Task: estimate the DFT (r2SCAN) result for CuZnScS₃ [R3m].
Answer: magnetic moment 0.00 μB per atom

Q: What does DFT (r2SCAN) give for La7Se10 [Cc]?
A: The magnetic moment is 0.00 μB per atom.

Task: estimate the optB86b-vdW result for InSbSe [P3m1].
Answer: magnetic moment 0.00 μB per atom

Task: estimate the r2SCAN+rVV10 result for Ta₅SeS [I4mm].
Answer: magnetic moment 0.00 μB per atom

Q: What does DFT (r2SCAN) give for CuNiTe₂ [P3m1]?
A: The magnetic moment is 0.00 μB per atom.

Task: estimate the DFT (r2SCAN) result for Na2NiGa6Al20O41 [Cm].
Answer: magnetic moment 0.00 μB per atom

Q: What does r2SCAN+rVV10 give for NaMgAl13Te20 [P1]?
A: The magnetic moment is 0.00 μB per atom.

Q: What does r2SCAN+rVV10 give for Ag₂PtS₃ [C2/m]?
A: The magnetic moment is 0.00 μB per atom.

Q: What does r2SCANh give for TlCu₁₆B₁₅S₃₂ [P4̄]?
A: The magnetic moment is 0.00 μB per atom.

Q: What does DFT (r2SCAN) give for Mg₃Be₁₂Al₂N₁₂ [P3̄1m]?
A: The magnetic moment is 0.00 μB per atom.

Q: What does DFT (r2SCAN) give for CuAl₂PN₄ [I4̄2m]?
A: The magnetic moment is 0.00 μB per atom.

Task: estimate the DFT (r2SCAN) result for KCaReO5 [Cmcm].
Answer: magnetic moment 0.00 μB per atom

Q: What does r2SCAN+rVV10 give for rock-salt tin monotelluride [Fm3̄m]?
A: The magnetic moment is 0.00 μB per atom.

Task: estimate the r2SCAN+rVV10 result for BaSrI₄ [P2/m].
Answer: magnetic moment 0.00 μB per atom

Q: What does B3LYP give for Au₁₇Al₁₈S₃₆Br [P6̄m2]?
A: The magnetic moment is 0.00 μB per atom.

Q: What does DFT (r2SCAN) give for V₅B₆ [Pmma]?
A: The magnetic moment is 0.00 μB per atom.

Q: What does r2SCANh give for Cu16AlB15OSe31 [P1]?
A: The magnetic moment is 0.00 μB per atom.

Q: What does r2SCAN+U give for Ba₂Sr₂Ni₈V₇MoO₃₂ [C2]?
A: The magnetic moment is 0.00 μB per atom.

Task: estimate the DFT (r2SCAN) result for PbMg₈Si₇F₄₈ [P1].
Answer: magnetic moment 0.00 μB per atom

Task: estimate the DFT (r2SCAN) result for Fe₉Al₂B₉ [Cmcm].
Answer: magnetic moment 0.78 μB per atom

Q: What does DFT (r2SCAN) give for Sc₃V₆C₈ [R3̄]?
A: The magnetic moment is 0.00 μB per atom.

Q: What does DFT (r2SCAN) give for U₃ZrN₄ [Cmmm]?
A: The magnetic moment is 0.65 μB per atom.

Q: What does DFT (r2SCAN) give for YV₃O₆ [C2/m]?
A: The magnetic moment is 0.00 μB per atom.

Task: estimate the DFT (r2SCAN) result for RbHf₄N₅ [R3m].
Answer: magnetic moment 0.00 μB per atom

Q: What does r2SCAN+rVV10 give for CdBe₃Se₄ [I4̄2m]?
A: The magnetic moment is 0.00 μB per atom.

Task: estimate the DFT (r2SCAN) result for Ag₁₆Hg₇AlRuSi₇O₃₂ [Cmm2] (remark: the magnetic order is undecided).
Answer: magnetic moment 0.05 μB per atom

Task: estimate the r2SCAN+rVV10 result for Cs₂LaSb₄O₁₂Cl [R3̄].
Answer: magnetic moment 0.00 μB per atom

Task: estimate the r2SCAN+rVV10 result for GdLu₂Al₅O₁₂ [I4₁/acd] (remark: the magnetic order is undecided).
Answer: magnetic moment 0.35 μB per atom

Task: estimate the DFT (r2SCAN) result for K₃Sc₃PoSe₅ [Cm].
Answer: magnetic moment 0.00 μB per atom

Q: What does r2SCAN+D4 give for SbTeSe₄ [P2/m]?
A: The magnetic moment is 0.00 μB per atom.

Task: estimate the DFT (r2SCAN) result for CuGaSi₂O₆ [C2/c].
Answer: magnetic moment 0.00 μB per atom

Task: estimate the DFT (r2SCAN) result for CsCl-type MgPd.
Answer: magnetic moment 0.00 μB per atom